Simulation summary

With ωB97M-V//ωB97X-D3(BJ), we obtain for gaseous GaS (name: gallium monosulfide) a S 3p share of the extra electron's orbital in the relaxed anion of 48 %, a Ga 4s share of the extra electron's orbital in the relaxed anion of 25 %, a Ga 4p share of the extra electron's orbital in the relaxed anion of 20 %, a share of the extra electron's orbital in the relaxed anion that lies outside the free atoms' occupied shells of 7 % and a root-mean-square radius of the extra electron's orbital in the relaxed anion of 2.1 Å.
With ωB97M-V//ωB97X-D3(BJ), we obtain for gaseous FeS2 (name: iron disulfide) a S 3p share of the extra electron's orbital in the relaxed anion of 95 % and a root-mean-square radius of the extra electron's orbital in the relaxed anion of 1.5 Å.